Computed values

At the r2SCAN level, AlGa$_2$Te$_4$ (space group I$\bar{4}$2m) (remark: doubtful: it relaxed to a cell whose proportions differ from the given one's by over 8%) shows a volume of 32.5 Å³ per atom.
At the PET-MAD-S 1.6 (machine-learned potential) level, a $\mathrm{Te_{As}}$ center (next to 1 Al and 3 Ga) in Al$_4$Ga$_2$N$_3$As$_3$ (space group P3m1) (1/9 substitution) shows a substitution energy of 1.10 eV.
According to PBEsol, a $\mathrm{In_{Si}}$ center (next to 2 Ge and 2 Si) in ordered Sn$_{0.1}$Ge$_{0.3}$Si$_{0.6}$ (space group I$\bar{4}$m2) (1/30 substitution) (remark: doubtful) has a substitution energy of 0.70 eV.
According to r2SCAN+rVV10, a 2D sheet of CoAuF$_6$ (space group P$\bar{1}$) (layer count 2) has an ionization potential of 8.72 eV.